compound	symmetry	case	functional	remark	result
reaction Ni(CH2CHCH2)(Cp)* → Ni(CH2CCH2)(Cp)* + H* on Si-terminated NiSi2(111)	-	-	r2SCAN+rVV10//rev-vdW-DF2	this method puts whole depositions too far uphill	ΔEr (each adsorbed species calculated separately) -0.51 eV
the gas-phase ligand exchange MoF6 + Al(CH3)3 → Mo(CH3)F5 + Al(CH3)2F	-	-	PW6B95-D3(BJ)//ωB97X-D3(BJ)	not checked against measurements	reaction enthalpy ΔHr (298 K) -82.7 kJ/mol
gas-phase dissociative ionization e⁻ + SiMeF3 → SiMeF2 + F⁺ + 2 e⁻	-	-	CCSD(T)//ωB97X-D3(BJ)	not checked against measurements	thermochemical threshold Eth(0 K) 24.44 eV
AlMe2Cl adsorbed on amorphous HfO2 with 6.7 OH per nm²	-	coverage 0.84 per nm², intact	ωB97M-V//r2SCAN+rVV10	not checked against measurements; one small patch, and a learned potential made the glass	adsorption energy relative to half a free dimethylaluminum chloride molecule, [AlMe2Cl]2 -1.44 eV
IrO2	P4_2/mnm	migration of the ruthenium interstitial	HSE06 on r2SCAN geometries	not checked against measurements; a hybrid on so coarse a k-mesh is unreliable in a metal	diffusion barrier along [001] -4.04 eV
aqueous cleavage of the Si-N bond of Si(NH2)2-NH in the ring Si(NH2)2NH(SiH2NH) (a cluster model of silicon nitride) by F⁻	-	3 further explicit waters, etchant at 1 mol/L, associative path	ωB97M-V/SMD//B3LYP-D4	this method missed its lab check; ωB97M-V's Si-N barriers are far below those from measured etch rates	Gibbs energy of activation at 25 °C taken as the largest increase from the reactants or any preceding minimum 54.7 kJ/mol; log10 of the Eyring rate constant per bond (s⁻¹) at 25 °C and 1 M etchant 3.2; common logarithm of the per-bond second-order rate constant k2 in L mol⁻¹ s⁻¹ (Eyring theory, 25 °C, infinite dilution) 3.2
the reaction RuI* → Ru* + I* on Ru(0001)	-	-	r2SCAN+rVV10//rev-vdW-DF2	the same calculation in rev-vdW-DF2 missed its lab check; a pose with a barely broken bond is lower; an earlier saddle may be higher; the top lies below the separated reactants or products	activation energy from the adsorbed reactant -0.02 eV
c-In2O3	-	point defect P_In, in its lowest form at each charge	HSE	not checked against measurements	formation enthalpy change ΔHf of the defect (q = +2, EF = E_VBM) at -1.5% hydrostatic volumetric strain -42 meV; formation enthalpy change ΔHf of the defect (q = +2, EF = E_VBM) at +1.5% hydrostatic volumetric strain 28 meV; strain-induced change in formation energy of the defect in charge state +2 with the Fermi level at the valence band maximum, most favourable orientation, (001) biaxial strain of -2% -118 meV; strain-induced change in formation energy of the defect in charge state +2 with the Fermi level at the valence band maximum, most favourable orientation, (001) biaxial strain of +2% -78 meV; strain-induced shift in formation energy for the lowest-energy defect orientation, uniaxial stress along [110], -1% strain, q = +2, EF = E_VBM -36 meV; strain-induced shift in formation energy for the lowest-energy defect orientation, uniaxial stress along [110], +1% strain, q = +2, EF = E_VBM -68 meV